First-principles data

r2SCAN meta-GGA gives a gadolinium substitutional on yttrium in trigonal yttrium oxyfluoride (remark: this charge state isn't settled; may be far off, from a poor partition) a QTAIM charge of the Gd atom with the defect in the +2 charge state of 2.27 e.

r2SCAN meta-GGA gives a gadolinium substitutional on zinc in ordered inverse spinel zinc orthostannate (P4₁22, tetragonal) (on the 4c site with 4 O neighbours at a mean 1.99 Å) a QTAIM charge of the Gd atom with the defect in the +1 charge state of 2.19 e.